Calculated properties

Crystal; Space group; Functional; Result
InB2N3; P6_3/m; r²SCAN+rVV10; electron band mass 0.31 m_e
Hf2GeSiO8; P-4m2; GGA-PBEsol; directionally averaged hole effective mass (harmonic mean) 3.192 m_e